{"compound": "B2Ba2CaO14Si4(101) surface", "space_group": "#121", "system": "outermost layer SiO, subsurface O", "method": "r2SCAN meta-GGA", "surface relaxation Δz of the outer O atoms (relative to the slab center, outward positive) [Å]": -0.18, "surface relaxation Δz of the outer Si atoms (relative to the slab center, outward positive) [Å]": -0.56}
{"compound": "CuMg2(010) surface", "space_group": "#70", "system": "outermost layer a half layer of Mg2Cu2, subsurface Mg", "method": "r2SCAN meta-GGA", "surface relaxation Δz of the outer Mg atoms (relative to the slab center, outward positive) [Å]": -0.12, "surface relaxation Δz of the outer Cu atoms (relative to the slab center, outward positive) [Å]": -0.30}